Computed values

Hf₃Si₂ (P4/mbm), As incorporated on the Si sublattice (As(Si)), 1 of 12 replaced by DFT (r2SCAN) -> density of states within about 0.4 eV of the Fermi level 0.598 states/eV per atom
RbHgF₂Br(010) surface (P2₁/m), 9.7 Å thin film by hybrid DFT (HSE06) -> theoretical smallest direct gap 3.808 eV
ordered Ca₂NCl₀.₅I₀.₅ (R3̄m), C incorporated on the N sublattice (C(N)), 1 of 8 replaced by DFT (PBEsol) -> substitution energy 4.1 eV
Ba₂Pt₃AgSn₄ (P4̄m2), neutral antisite Sn on the Pt sublattice (Sn(Pt)) (5-fold site), periodic cell with 30 atoms by HISS -> density of states within about 0.4 eV of the Fermi level 0.391 states/eV per atom